When hexagonal Pt2Si (-3% uniaxial strain along [1-100]) is calculated with GGA-PBEsol, the mean transverse strain ε_trans is 1.568 %.
We ran GGA-PBEsol on Na2CaZrO4 [P-1] and found that its formation energy from the elements is -2.7 eV per atom.
We ran SCAN on ordered Ta0.5Nb0.5Co2 [F-43m] (+2% uniaxial strain along [001]) and found that its average DOS within approximately ±0.2 eV of the Fermi level is 0.756 states/eV per atom, its spin polarisation of the electronic states near the Fermi level is 28.07 % and its max. atomic spin moment m_s is 1.375 μB.
We ran PBE+D4 on MgCdZn2O4 [Amm2] and found that its direction-averaged hole mass m_h (harmonic mean) is 0.514 mₑ.
We ran GFN1-xTB (tight binding) on SnSiGe [Cm] (+0.8% biaxial strain in the (100) plane) (remark: without LO-TO splitting) and found that its highest phonon wavenumber at q = 0 (without LO–TO splitting) is 373 cm⁻¹.
We ran r²SCAN on Si2CGe [P-4m2] and found that its formation energy from the elements is 0.3 eV per atom.
When CuNi2O3 [I4/mmm] is calculated with GGA-PBE, the average DOS within approximately ±0.4 eV of the Fermi level is 0.581 states/eV per atom, the spin polarisation of the electronic states near the Fermi level is 15.15 %, the max. atomic spin moment m_s is 1.369 μB and the total energy with respect to the Cmmm-ordered phase is -21.03 meV per atom.
When CoPt2Ni2Si4 [P3m1] (+1% uniaxial strain along [0001], other dimensions held) is calculated with GGA-PBE, the average DOS within approximately ±0.2 eV of the Fermi level is 0.494 states/eV per atom, the total energy per atom referenced to zero strain is 0.627 meV per atom and the longitudinal stress in uniaxial tension (+) or compression (−) is 1.485 GPa.
In experiments on C (diamond, Fd-3m), the bulk modulus is 443 GPa. We ran LDA on rhombohedral graphite (C) [R-3m] and found that its bulk modulus B_0 is 162 GPa.
When GaN (+1.2% biaxial strain in the (11-20) plane) is calculated with GFN1-xTB (tight binding), the total energy per atom referenced to zero strain is 2.284 meV per atom and the average in-plane stress (σ_xx + σ_yy)/2 (tensile > 0) is 2.317 GPa.
When TaAs [I41md] (+1.6% biaxial strain in the (001) plane) is calculated with GGA-PBEsol, the calculated bandgap is 0.0 eV.
We ran vdW-DF-C09 on BaMnAsCl [Cm] (+3.6% biaxial strain in the (001) plane) and found that its volume per atom is 29 Å^3/atom.
When CoCuSi2 [Pmn21] is calculated with r²SCAN, the average DOS within approximately ±0.2 eV of the Fermi level is 0.372 states/eV per atom.
When Ru5CuAl6 [Cmmm] (-3.6% uniaxial strain along [001]) is calculated with PET-OMAD-S (machine-learned potential), the total energy per atom referenced to zero strain is 11.59 meV per atom and the longitudinal stress in uniaxial tension (+) or compression (−) is -8.082 GPa.
When ordered SnS1.75Se0.25 [Pm] is calculated with SevenNet-l3i5+D3(BJ) (machine-learned potential) (remark: without LO-TO splitting), the highest phonon wavenumber at q = 0 (without LO–TO splitting) is 331 cm⁻¹.
In experiments on unstrained CuBiS2 (Pnma), the band gap is 1.65 eV (approximate value). We ran RPBE on CuBiS2 [Pnma] (+3.6% biaxial strain in the (001) plane) and found that its calculated bandgap is 0.4 eV.